DFT results

crystal, symmetry, case, functional, result
ScPtZn, P-62m, -, HSE, electronic DOS in a window of about ±0.2 eV centered on the Fermi energy 0.588 states/eV per atom
Ta2PtPd, Cmmm, ε_biax = +0.5% in the (001) plane, BEEF-vdW, electronic DOS in a window of about ±0.2 eV centered on the Fermi energy 0.702 states/eV per atom; average vF 5.088 10⁵ m/s; E(ε) − E(0) 1.039 meV atom⁻¹; direction-averaged in-plane stress σip (positive for tension) 2.245 GPa
Hf2PdH2, I4/mmm, -, r²SCAN, "electronic DOS in a window of about ±0.2 eV centered on the Fermi energy 0.646 states/eV per atom; direction-averaged Drude plasma frequency 5.114 eV; Drude plasma frequency for light polarized in the basal plane 5.226 eV; Drude ħω_p (c-axis component) 4.881 eV; orientation-averaged ρλ product 8.412 10⁻¹⁶ Ω m²; bulk resistivity × MFP, basal plane 8.105 10⁻¹⁶ Ω m²"
BaCu2As2, P4/nmm, -, rMS-RPBEl, electronic DOS in a window of about ±0.2 eV centered on the Fermi energy 0.382 states/eV per atom